First-principles data

[transition-state theory on rev-vdW-DF2//r2SCAN+rVV10] bare Ru(0001), bis(ethylcyclopentadienyl)ruthenium adsorbed on a full inhibitor layer of 1,2-ethanedithiol (bound by ethanedithiol → C2H5S2* + ½ H2; 3.2 per nm²), less one molecule per cell,, 1.57 nm² cell (remark: not checked against measurements; with estimated vibrations): k_B T² d ln k_des/dT for molecular desorption at 250 °C = 0.96 eV, log10 k_des (k_des in s⁻¹) for desorption of the intact molecule at 150 °C = 6.8, log10 k_des (k_des in s⁻¹) for desorption of the intact molecule at 250 °C = 9.0, log10 k_des (k_des in s⁻¹) for desorption of the intact molecule at 350 °C = 10.5
[r2SCAN+rVV10] otherwise H-terminated Si(110), band of the Ge-H stretch of GeH3 bonded to Si (one mode per cell) at the reacting site after the step GeH4(g) → GeH3* + H* (at two bonded surface atoms (bare Si and bare Si)), computational cell 1.3 nm² in area (remark: the product may have lower forms): harmonic normal-mode frequency = 2168 1/cm, anharmonicity-corrected wavenumber (Morse model) = 2090 1/cm, harmonic frequency ω of the deuterated analog (D for H) = 1544 1/cm
[DFT (PBEsol)] Ruddlesden-Popper Sr2TiO4 with 1 Pb for Sr in 4 formula units, stress-free, space group Cm, the ideal Ruddlesden-Popper cell's axes a ≤ b (remark: the same calculation in PBEsol on the r2SCAN+rVV10 structure missed its lab check): electronic contribution to the permittivity along a = 5.55, optical dielectric constant along the b axis = 5.51, optical permittivity ε_∞ along c = 5.12
[DFT-LDA] monoclinic (P21/c) HfO2 with La on 18.8% of the cation sites and compensating vacancies on 4.69% of the O sites, stress-free, one quasi-random Hf26La6O61 cell (remark: not checked against measurements): ε_∞ (mean) = 4.87
[optB88-vdW//rev-vdW-DF2] reaction CH* → C* + H* on Si-terminated ZrSi2(021) (axes c < a < b) (remark: the same calculation in rev-vdW-DF2 missed its lab check): activation energy (E_a) relative to the adsorbed reactant state = 1.60 eV
[rev-vdW-DF2] Cp adsorbed on Al/Ni-terminated NiAl(110) precovered with 2.4 Ni(Cp) per nm², slab area 1.64 × 10⁻¹⁴ cm² per cell (remark: this method missed its lab check on clean surfaces; the clean surface's cell may differ in width): ΔE_ads relative to the clean surface (positive = weaker adsorption) = 0.51 eV
[ωB97M-V//ωB97X-D3(BJ)] gas-phase dissociation GaHEt2 → GaHEt + C2H5 (remark: not checked against measurements): bond dissociation energy D_0 = 2.98 eV
[LAK on r2SCAN geometries] amorphous 1:1:2 indium-gallium-zinc oxide, O atom (bonded to 1 In, 1 Ga and 1 Zn at 1.88 to 2.10 Å), quenched structure 1, no defects (remark: such values missed their lab check; a learned potential made the glass): ¹⁷O quadrupole coupling C_Q (eQV_zz/h) = 2.78 MHz